Computed values

Formula  Space group  System  Functional  Remark  Result
gaseous GeH3(NHMe)  -  name: (methylamino)germane  binary-encounter-Bethe (BEB) theory on G0W0 levels//ωB97X-D3(BJ)  not checked against measurements  electron impact energy at maximum σ_ion 68 eV
monoclinic ZrO2  P21/c  N on O's site, on the O site with 3 Zr neighbours at a mean 2.09 Å, net spin 1 μB at charge 0 and 0 μB at charge -1, in a metastable form at charge -1  DFT-r2SCAN  one charge is never the lowest (negative U)  configuration coordinate displacement ΔQ for the 0/-1 transition 2.08 amu^½ Å; largest atom displacement on changing charge state, 0/-1 0.13 Å
HfF4(100) facet  -  ligand transfer F* + AlH(CH3)2 → H* + AlF(CH3)2, which hands H to a top Hf atom (originally bonded to 6 F), 1.52 nm² surface cell  transition-state theory on r²SCAN+rVV10  this method missed its lab check on barriers; a higher saddle may lie on the way; a lower path may exist; the products lie above the transition state  log10 of the rate constant (s⁻¹) from the adsorbed state at 150 °C 5.5; log10 of the rate constant (s⁻¹) from the adsorbed state at 250 °C 6.8; log10 of the rate constant (s⁻¹) from the adsorbed state at 350 °C 7.7
SiO2 on Si(001)  -  Si atom (bonded to 1 P at 2.29 Å and 3 Si at 2.33 to 2.36 Å; bonded to the added P; 2.5 Å into the Si from the interface) at a Si dangling bond (backed by two Si and one O) with P in place of the Si (charge 0; 1.1 Å into the Si from the interface) in a stack  r²SCAN ΔSCF on HSE06 geometries  atoms' shifts narrowly missed their lab check; one small model of the interface; the frozen core made Si's shifts 12% too large in test molecules  change in the same atom's Si 2p binding energy on introducing the defect 0.27 eV
SiH2I2* → SiHI2* + H* step on Si-terminated NiSi2(111) at a CO precoverage of 7.8 nm⁻²  -  surface cell area 1.15 nm²  RPBE//rev-vdW-DF2  the surface itself rearranges; the layer rearranges into a lower form than its reference; the layer has a lower arrangement that the search missed; counts from the reactant's rearranged layer; the top may be too high, as its layer is in a higher form than the reactant's; the layer is metastable; the reactant is unbound in this method, so this means little  Ea from the adsorbed reactant 1.06 eV
initially bare amorphous HfO2, then modified (O replaced by 2 F: 0.8 per nm²)  -  recoil ejection of F from the surface, kick along the outward normal to the F atom, which has 2 F-Hf bonds to the surface and lies 0.57 Å below the highest atom, 1.19 nm² cell at 0 K  DFT-r2SCAN  not checked against measurements; a learned potential made the glass  energy to remove a neutral F atom to infinity without relaxation 7.47 eV
In2O3 (Ia-3) with Re on 3.12% of the In sites (9.5×10²⁰ cm⁻³)  -  periodic array of neutral dopants, site beside 6 O, at the undoped r2SCAN lattice, site symmetry -3, no spin-orbit coupling  LAK on r²SCAN geometries  not checked against measurements  calculated first moment of the majority-spin Re d-derived in-gap band, measured from the VBM 1.28 eV; calculated bottom of the Re d level in the majority-spin channel within the bandgap, relative to the valence band maximum 1.13 eV; calculated upper edge of the majority-spin Re d in-gap level relative to the VBM 1.35 eV; filling of the majority-spin Re d level in the gap 100 %; Re character of the majority spin in-gap Re d level 64 %
HCOOH* → HCO* + OH* on the Ru(0001) surface with 1.3 (Cp) nm⁻² preadsorbed  -  surface cell area 1.59 nm²  rev-vdW-DF2  this method missed its lab check on clean surfaces' barriers; any barrier to entering the layer is left out  transition-state energy relative to the gas-phase reactant -0.62 eV